Co_{i} in diamond cubic elemental silicon (Fd-3m, no. 227) was studied in r2SCAN with HSE06 band edges, where its number of unpaired spins in charge state +1 equals 2 and its number of unpaired spins in charge state 0 equals 1.

H_{i} in 2H-copper scandium oxide (P6_3/mmc, no. 194) was studied in r2SCAN with HSE06 band edges, where its number of unpaired spins in charge state +1 equals 0.00, its number of unpaired spins in charge state 0 equals 1 and its number of unpaired spins in charge state -1 equals 0.00.

Within r2SCAN with HSE06 band edges, N_{i} in orthorhombic Mg2PN3 (Cmc2_1, no. 36) is found to have a number of unpaired spins in charge state +2 of 1, a number of unpaired spins in charge state +1 of 0.00, a number of unpaired spins in charge state 0 of 1, a number of unpaired spins in charge state -1 of 0.00 and a number of unpaired spins in charge state -3 of 0.00.

V_{Cu} in orthorhombic CsCuS4 (cesium copper sulfide) (P2_12_12_1, no. 19) was studied in r2SCAN+rVV10 with HSE06 band edges (remark: From another starting structure this defect rearranged the whole cell, so a lower form exists, its energies are upper limits, and its levels may be wrong), where its number of unpaired spins in charge state +1 equals 0.00, its number of unpaired spins in charge state 0 equals 1 and its number of unpaired spins in charge state -1 equals 0.00.

Te vacancy in CaTiTeO6 (P312) was studied in r2SCAN with HSE06 band edges, where its number of unpaired spins in charge state +2 equals 0.00, its number of unpaired spins in charge state 0 equals 0.00, its number of unpaired spins in charge state -1 equals 1, its number of unpaired spins in charge state -2 equals 0.00, its number of unpaired spins in charge state -3 equals 1 and its number of unpaired spins in charge state -4 equals 0.00.

Ta_{Li} in rhombohedral lithium hexafluorotantalate (R-3, no. 148) was studied in r2SCAN with HSE06 band edges, where its number of unpaired spins in charge state +4 equals 0.00, its number of unpaired spins in charge state +3 equals 1, its number of unpaired spins in charge state +2 equals 2, its number of unpaired spins in charge state +1 equals 3, its number of unpaired spins in charge state 0 equals 2 and its number of unpaired spins in charge state -1 equals 1.

V_{Sr} in triclinic SrBi6O20P4 (P-1, no. 2) was studied in r2SCAN with HSE06 band edges (remark: further charges may be stable), where its number of unpaired spins in charge state +2 equals 0.00, its number of unpaired spins in charge state +1 equals 1, its number of unpaired spins in charge state -1 equals 1 and its number of unpaired spins in charge state -2 equals 0.00.

Within r2SCAN with HSE06 band edges, Mg on Si's site in bridgmanite (MgSiO3) (Pnma) (remark: further charges may be stable) is found to have a number of unpaired spins in charge state -1 of 1 and a number of unpaired spins in charge state -2 of 0.00.

Fe on In's site in zinc-blende InP (F-43m) was studied in r2SCAN+rVV10 with HSE06 band edges, where its number of unpaired spins in charge state 0 equals 5 and its number of unpaired spins in charge state -1 equals 4.

Within r2SCAN+rVV10 with HSE06 band edges, V_{Rb} in orthorhombic RbKS (rubidium potassium sulfide) (Pnma, no. 62) (remark: further charges may be stable) is found to have a number of unpaired spins in charge state 0 of 1 and a number of unpaired spins in charge state -1 of 0.00.

Al_{Ti} in monoclinic PbTi2O6 (lead titanium oxide) (C2/m, no. 12) was studied in r2SCAN with HSE06 band edges, where its number of unpaired spins in charge state +2 equals 1, its number of unpaired spins in charge state +1 equals 0.00 and its number of unpaired spins in charge state -1 equals 0.00.

H_{i} in orthorhombic Rb2CuTaSe4 (rubidium copper tantalum selenide) (Fddd, no. 70) was studied in r2SCAN+rVV10 with HSE06 band edges, where its number of unpaired spins in charge state +1 equals 0.00, its number of unpaired spins in charge state 0 equals 1 and its number of unpaired spins in charge state -1 equals 0.00.

Cr_{Al} in triclinic Ba3Al4O9 (barium aluminum oxide) (P-1, no. 2) (2i site at (0.26, 0.72, 0.43)) was studied in r2SCAN with HSE06 band edges, where its number of unpaired spins in charge state +3 equals 0.00, its number of unpaired spins in charge state +2 equals 1, its number of unpaired spins in charge state +1 equals 2, its number of unpaired spins in charge state 0 equals 3, its number of unpaired spins in charge state -1 equals 4 and its number of unpaired spins in charge state -2 equals 5.

Al_{i} in sillimanite (Al2SiO5) was studied in r2SCAN with HSE06 band edges (remark: further charges may be stable), where its number of unpaired spins in charge state +3 equals 0.00, its number of unpaired spins in charge state +2 equals 1, its number of unpaired spins in charge state +1 equals 0.00, its number of unpaired spins in charge state 0 equals 1 and its number of unpaired spins in charge state -2 equals 1.

N on S's site in BaRh2Ge4S6 (Pbca) (site 8c at 0.01 0.11 0.96) was studied in r2SCAN with HSE06 band edges (remark: further charges may be stable), where its number of unpaired spins in charge state 0 equals 1 and its number of unpaired spins in charge state -1 equals 0.00.

P_{S} in cubic stannic sulfide (Fd-3m, no. 227) was studied in r2SCAN with HSE06 band edges (remark: further charges may be stable), where its number of unpaired spins in charge state +3 equals 0.00, its number of unpaired spins in charge state 0 equals 1 and its number of unpaired spins in charge state -1 equals 0.00.

Within r2SCAN with HSE06 band edges, O on F's site in Cs2LiAl3F12 (R-3m) (site 18h at 0.13 0.87 0.18) is found to have a number of unpaired spins in charge state +1 of 0.00, a number of unpaired spins in charge state 0 of 1 and a number of unpaired spins in charge state -1 of 0.00.

Mg_{In} in orthorhombic SrLaInO4 (strontium lanthanum indium oxide) (Pca2_1, no. 29) was studied in r2SCAN with HSE06 band edges (remark: further charges may be stable), where its number of unpaired spins in charge state 0 equals 1 and its number of unpaired spins in charge state -1 equals 0.00.

Within r2SCAN with HSE06 band edges, Te_{Cu} in monoclinic Cu10Te4S13 (Cm, no. 8) (Wyckoff position 2a (0, 0, 0)) is found to have a number of unpaired spins in charge state +1 of 0.00, a number of unpaired spins in charge state 0 of 1 and a number of unpaired spins in charge state -1 of 0.00.

Within r2SCAN+rVV10 with HSE06 band edges, V_{H} in triclinic C15H10Cl2O (P-1, no. 2) (2i site at (0.39, 0.85, 0.26)) (remark: further charges may be stable) is found to have a number of unpaired spins in charge state +1 of 0.00 and a number of unpaired spins in charge state 0 of 1.

F on O's site in HoAl3(BO3)4 (R32) (site 9e at 0.85 0 0.5) was studied in r2SCAN with HSE06 band edges, where its number of unpaired spins in charge state +1 equals 0.00, its number of unpaired spins in charge state 0 equals 1 and its number of unpaired spins in charge state -1 equals 0.00.

C_{N} in cubic strontium nitride fluoride (Fd-3m, no. 227) was studied in r2SCAN with HSE06 band edges (remark: further charges may be stable), where its number of unpaired spins in charge state +1 equals 2, its number of unpaired spins in charge state 0 equals 1 and its number of unpaired spins in charge state -1 equals 0.00.

Within r2SCAN with HSE06 band edges, interstitial S in CuAuIn2S4 (Fmm2) (remark: further charges may be stable) is found to have a number of unpaired spins in charge state +1 of 1 and a number of unpaired spins in charge state 0 of 0.00.

Ta on Lu's site in M'-LuTaO4 (P2/c) was studied in r2SCAN with HSE06 band edges, where its number of unpaired spins in charge state +2 equals 0.00, its number of unpaired spins in charge state +1 equals 1, its number of unpaired spins in charge state 0 equals 2, its number of unpaired spins in charge state -1 equals 1, its number of unpaired spins in charge state -2 equals 0.00 and its number of unpaired spins in charge state -3 equals 1.

Within r2SCAN with HSE06 band edges, K on Ba's site in Ba2Hf3O8 (C2/m) is found to have a number of unpaired spins in charge state +1 of 0.00, a number of unpaired spins in charge state 0 of 1 and a number of unpaired spins in charge state -1 of 0.00.

Within r2SCAN+rVV10 with HSE06 band edges, N_{O} in triclinic Sb2S6O21 (P-1, no. 2) (2i site at (0.38, 0.09, 0.09)) is found to have a number of unpaired spins in charge state +1 of 0.00, a number of unpaired spins in charge state 0 of 1 and a number of unpaired spins in charge state -1 of 0.00.

Si_{Zn} in monoclinic CZSiS (Pc, no. 7) was studied in r2SCAN with HSE06 band edges (remark: further charges may be stable), where its number of unpaired spins in charge state +2 equals 0.00, its number of unpaired spins in charge state 0 equals 0.00, its number of unpaired spins in charge state -2 equals 0.00 and its number of unpaired spins in charge state -3 equals 1.

V_{O} in tetragonal ordered Cd0.2Zn0.8O (I-4m2, no. 119) (4f site at (0, 0.5, 0.06)) was studied in r2SCAN with HSE06 band edges (remark: further charges may be stable), where its number of unpaired spins in charge state +2 equals 0.00, its number of unpaired spins in charge state +1 equals 1 and its number of unpaired spins in charge state 0 equals 0.00.

Li_{Sr} in monoclinic strontium selenite (P2_1/c, no. 14) was studied in r2SCAN+rVV10 with HSE06 band edges (remark: further charges may be stable), where its number of unpaired spins in charge state 0 equals 1 and its number of unpaired spins in charge state -1 equals 0.00.

Ag vacancy in Ag2GaBO4 (I-4) (site 2c at 0 0.5 0.25) was studied in r2SCAN with HSE06 band edges, where its number of unpaired spins in charge state 0 equals 1 and its number of unpaired spins in charge state -1 equals 0.00.

Al on Hf's site in Hf3O3N2 (Cm) (site 2a at 0 0 0) was studied in r2SCAN with HSE06 band edges (remark: further charges may be stable), where its number of unpaired spins in charge state 0 equals 1 and its number of unpaired spins in charge state -1 equals 0.00.

Within r2SCAN with HSE06 band edges, Y_{La} in bixbyite lanthanum sesquioxide (Wyckoff position 8a (0, 0, 0)) is found to have a number of unpaired spins in charge state +2 of 0.00, a number of unpaired spins in charge state +1 of 1 and a number of unpaired spins in charge state 0 of 0.00.